With DFT (r2SCAN), we obtain for In$_{3}$Al$_{3}$As$_{4}$Sb$_{2}$ in #8 an average distance between In and its 4 nearest neighbours of 2.680 Å.